SevenNet-0 (machine-learned potential) run on rhombohedral SrCuF₆ (space group R-3m) finished: min. optical phonon freq. at Γ (imag. as negative) = 43.58 cm^-1
MACE-MPA-0 (machine-learned potential) run on Sn9Si2C (space group P3m1) finished: min. optical phonon freq. at Γ (imag. as negative) = 22.05 cm^-1
vdW-DF2 run on cubic CSe₂ (space group Pa-3), at p = 3 GPa finished: min. optical phonon freq. at Γ (imag. as negative) = 33.91 cm^-1
EAM (force field) run on tetragonal Ti₄PdCu (space group I422) finished: min. optical phonon freq. at Γ (imag. as negative) = 63.17 cm^-1
MACE-MPA-0+D3(BJ) (machine-learned potential) run on Te4As3PSe2 (space group Cm) finished: min. optical phonon freq. at Γ (imag. as negative) = 54.35 cm^-1
MACE-MPA-0 (machine-learned potential) run on NbMnGa (space group P63/mmc) finished: min. optical phonon freq. at Γ (imag. as negative) = -41.32 cm^-1
HSE06 run on BaNi2Ga (space group P63/mmc) finished: min. optical phonon freq. at Γ (imag. as negative) = 14.27 cm^-1
r2SCAN+D3(BJ) run on triclinic C₈H₈Fe₂N₈O₄S₂ (space group P-1) (remark: doubtful: a label or description may not fit the structure that was computed) finished: min. optical phonon freq. at Γ (imag. as negative) = 26.18 cm^-1